Simulation summary

According to DFT-HSE06, Al₃EuMg (I4̄m2, No. 119) has a mean atomic volume of 22.9 A^3/atom.

At the SevenNet-0 (machine-learned potential) level, AsCaInSe (R3m, No. 160) shows a lowest ω_opt(Γ) (< 0 if imaginary) of 37.60 cm^-1.

According to HISS, Al₄Co₃Pt (Im3̄m, No. 229) (remark: doubtful) has a GH of 91.67 GPa, a Hill Young's modulus EH of 231.2 GPa, a c11 of 245.2 GPa, a c12 of 119.5 GPa, a c44 of 118.0 GPa and a Hill-averaged Poisson ratio of 0.261.

According to optB88-vdW, W2MoS4Te2 (Cm) (+2% uniaxial strain along [010]) has a harmonic average of the effective mass of holes over crystal directions of 0.816 m_e.

According to DFT-r2SCAN, GeS₂ (I4̄2d, No. 122) (biaxially strained by +2% in the (100) plane, cell otherwise fixed) has an E(ε) − E(0) of 4.001 meV per atom and a ⟨σ∥⟩ (tension positive) of 1.258 GPa.

According to DFT-PBEsol, RuYF6 (R-3m) has a mean atomic volume of 11.5 A^3/atom.

At the DFT-HSE06 level, O₈SbTi₃Zn₂ (R3̄m, No. 166) (with the lattice vectors of Zn₂SbNi₃O₈) shows a DOS within ~0.4 eV of EF of 0.286 states/eV per atom.

According to SevenNet-0 (machine-learned potential), Co₂IrSi₅Ti (P3m1, No. 156) (+1% (0001) biaxial strain) has an E(ε) − E(0) of 1.577 meV per atom and a ⟨σ∥⟩ (tension positive) of 1.779 GPa.

At the DFT-PBEsol level, Ag₄Al₅Ni (P3m1, No. 156) (biaxially strained by -3% in the (0001) plane, cell otherwise fixed) shows a DOS within ~0.2 eV of EF of 0.361 states/eV per atom, an E(ε) − E(0) of 23.34 meV per atom and a ⟨σ∥⟩ (tension positive) of -8.709 GPa.

According to MACE-MPA-0 (machine-learned potential), Al₃CoNi₈Ti₄ (P4/mmm, No. 123) (under 8 GPa) has a mean atomic volume of 12.1 A^3/atom.

According to HSE06+D3, OCl2 (I41/amd) has an effective mass of electrons of 1.33 m_e.

According to HISS+SOC, C₆H₁₄N₂Te₁₀ (P1̄, No. 2) (-0.8% [100] uniaxial strain) has a calculated band gap of 1.41 eV.

According to B3LYP, As₂Se₃ (C2/m, No. 12) has a calculated band gap of 1.50 eV. Measurements on As2Se3 (amorphous) find an optical gap of 1.8 eV (bulk glass).

At the DFT (LDA) level, ClF₃K₂Pd (Amm2, No. 38) shows a median optical transition energy of 8.859 eV.

At the DFT-PBEsol level, AuCCrSc₂ (Cmmm, No. 65) (ferromagnetic alignment) shows a DOS within ~0.4 eV of EF of 0.679 states/eV per atom, an electron spin polarization in an energy window around EF of -11.08 % and a largest on-site spin moment of 1.364 μ_B.

According to vdW-DF3-opt2, NbO2 (Pbca) has a DOS within ~0.4 eV of EF of 0.542 states/eV per atom and a ΔE (vs. I41/a phase) of 42.55 meV per atom.

According to MGGAC, C₂ClNO (P1̄, No. 2) (remark: doubtful) has an effective mass of electrons of 4.54 m_e.

According to DFT (LDA), HfTaSi3C5 (Cm) has a calculated band gap of 0.00 eV.

According to r2SCAN+D3(BJ), Ta2Mo2S7Te (P3m1) (-1% uniaxial strain along [1-100]) has a mean atomic volume of 19.4 A^3/atom.

According to EAM (force field), AlMo₄Ti (C2/m, No. 12) has a K0 of 172 GPa.

According to DFT-PBEsol, Ge₂LaPt (Cmcm, No. 63) (+2.4% [010] uniaxial strain) has a DOS within ~0.2 eV of EF of 0.357 states/eV per atom, an E(ε) − E(0) of 3.962 meV per atom and a uniaxial tensile stress (negative in compression) of 2.532 GPa.

At the DFT-PBEsol level, BCo₂ (P6₃/mmc, No. 194) shows a polycrystalline shear wave velocity of 3.669 km s⁻¹ and a Debye temperature derived from elastic moduli of 594.4 K.

At the DFT-PBEsol level, Ca4Ni4Si3Ge (R3) shows an E_form of -0.57 eV/atom.

At the DFT-r2SCAN level, K₂Li₂Se₄Ti (C222, No. 21) shows a median optical transition energy of 5.560 eV.